Simulation summary

Formula	Functional	Remark	Migration energy of the Ge interstitial or interstitialcy along [4-510] [eV]
Ge diffusion along the Σ7 (21-30)[0001] symmetric tilt grain boundary in hcp Ru	RPBE	the same calculation in r2SCAN missed its lab check; may depend on the cell's width	3.05